Calculated properties

| Compound | Space group | Case | Theory | Remark | Result | expt. |
|---|---|---|---|---|---|---|
| cooperite (PtS) | - | (101)-oriented surface, film 18.3 angstroms in thickness | RPBE | - | electron affinity 4.96 eV | - |
| BiSbTe3 | #160 | free-standing 2D crystal, 2-layer-thick film | vdW-DF | doubtful | ionization energy 4.86 eV | - |
| (11-20) Cu2SeBr surface | #160 | film 7.7 angstroms in thickness | MACE-MPA-0 (machine-learned potential) | - | surface energy 0.19 J/m2 | - |
| gallium aluminum antimonide (GaAl5Sb6) | #156 | neutral missing Sb atom (V(Sb)) (site 4 of 6), calculated in a cell of 48 atoms | DFT (LDA) | - | mean outward shift of the defect site's first shell of neighbours -0.507 Å; largest shift of a host atom 1.088 Å | - |
| gallium aluminum arsenide (Ga4AlAs5) | #160 | neutral missing Ga atom (V(Ga)) (site 1 of 4), calculated in a cell of 30 atoms | DFT-PBE | - | mean outward shift of the defect site's first shell of neighbours -0.233 Å; largest shift of a host atom 0.256 Å | - |
| CaNiPI | #160 | free-standing 2D crystal, 2-layer-thick film | PBE+D3(BJ) | - | net moment 0.11 μB/atom | - |
| (11-20) Ga2NAs surface | #156 | film 3.6 angstroms in thickness | DFT-PBEsol | - | calculated smallest direct gap 2.029 eV | - |
| CdCl2 | - | neutral Cl vacancy in a sheet, under +0.8% of biaxial strain in its plane, 36-atom cell | HSEsol | doubtful | ionization energy 5.51 eV | - |
| HgLiTe | Pnma | (100) surface, 11.8 Å film | DFT-PBEsol | doubtful: the cells may differ in a second way, such as a distortion that only some of them made, so their differences needn't come from the stated change | mean distance to the nearest neighbour 2.791 Å; distance between the film's outermost nuclei 12.02 Å; shortest distance between two atoms 2.713 Å | - |
| Ta4VC5 | R-3m | P substituting for C (site 1 of 3), 20% P | optB88-vdW | - | density of states within about 0.4 eV of the Fermi level 0.541 states/eV per atom | - |
| SnPtSSe3 | #12 | free-standing 2D crystal, 2-layer-thick film | HSE06@PBE | - | calculated band gap 1.15 eV | - |
| CoNiCu intermetallic | #12 | (100)-oriented surface, film 18.3 angstroms in thickness | DFT-PBE | doubtful: it includes the strain energy of another functional's geometry | surface energy 2.11 J/m2 | - |
| (10-10) cinnabar-type HgTe surface | - | film 10.4 angstroms in thickness | HSE06@PBE | - | electron affinity 4.21 eV | HgTe (F-43m): electron affinity 5.5 eV |
| MnP2GeSe6 | - | neutral missing Se atom (V(Se)) in a sheet, calculated in a cell of 30 atoms | DFT-PBE | doubtful | ionization energy 5.02 eV | - |
| BiInSb2Te6 | Cm | - | PBE+D3(BJ) | - | mean spacing of the layers 9.921 Å | - |
| ReSSe | #164 | free-standing 2D crystal, 3-layer-thick film | optB88-vdW | doubtful | work function 4.41 eV | - |
| cesium rubidium tin bromide (CsRbSnBr6) | #216 | neutral Rb-on-Cs antisite (Rb(Cs)), calculated in a cell of 36 atoms | DFT-PBEsol | - | mean outward shift of the defect site's first shell of neighbours -0.025 Å; largest shift of a host atom 0.027 Å | - |
| Ti | Fm-3m | neutral Ti vacancy, 27-atom cell | DFT-PBEsol | - | density of states within about 0.4 eV of the Fermi level 1.584 states/eV per atom | - |
| Pt3CuAl4 intermetallic | #146 | Li-for-Cu substitution (Li(Cu)), 1 out of 4 | DFT-r2SCAN | - | substitution energy -0.31 eV | - |
| H2CdO2 | #164 | neutral missing Cd atom (V(Cd)), -1.6% biaxial strain in the (0001) plane of the ordered structure, 45-atom supercell, referenced to the pure elements | MACE-MPA-0+D3(BJ) (machine-learned potential) | - | defect formation energy 3.11 eV | - |
| V3Ga intermetallic | #65 | (010)-oriented surface, film 4.2 angstroms in thickness | MACE-MPA-0 (machine-learned potential) | - | surface energy 1.79 J/m2 | - |
| CoPtNi intermetallic | #156 | - | MACE-MPA-0 (machine-learned potential) | - | bulk modulus 216 GPa | - |
| TiGe3O8 | #65 | N-for-O substitution (N(O)) (site 2 of 3), 1 out of 16 | DFT-PBE | doubtful | net spin moment of the cell 1 μB; largest spin moment on one atom 0.579 μB | - |
| alpha-SnO | - | free-standing 2D crystal, 1 monolayer | revPBE+D3(BJ) | - | electron affinity 2.22 eV | SnO (P4/nmm): electron affinity 3.8 eV (printed film about 4 nm thick, UPS) |
| HfSn2SiO8 | #5 | - | DFT-PBE | - | volume 22.1 Å³/atom | - |
| titanium iridium silicide (TiIrSi) | #62 | (010)-oriented surface, film 7.7 angstroms in thickness | DFT (LDA) | - | density of states within about 0.2 eV of the Fermi level 0.783 states/eV per atom | - |
| LiAgCO3 | #4 | - | DFT-PBE | doubtful: it includes the strain energy of another functional's geometry | energy of mixing from Ag2CO3 and Li2CO3 in the P21/m structure 10.83 meV/atom | - |
| scandium indium nitride (ScInN2) | #123 | (110)-oriented surface, film 9.1 angstroms in thickness | DFT-PBE | - | ionization energy 3.79 eV | - |
| TaMoSe3Te | #156 | neutral Te-on-Se antisite (Te(Se)) (site 3 of 3), calculated in a cell of 24 atoms | rev-vdW-DF2 | - | mean outward shift of the defect site's first shell of neighbours 0.046 Å; largest shift of a host atom 0.090 Å | - |
| LiZn3 intermetallic | #194 | - | DFT (LDA) | - | density of states within about 0.2 eV of the Fermi level 0.267 states/eV per atom | - |
| scandium selenide (Sc2Se3) | #62 | (010)-oriented surface, film 7.6 angstroms in thickness | DFT-r2SCAN | - | electron affinity 4.57 eV | - |
| tungsten rhenium molybdenum sulfide (WReMoS6) | - | free-standing 2D crystal | DFT-PBEsol | - | energy of formation -0.74 eV/atom | - |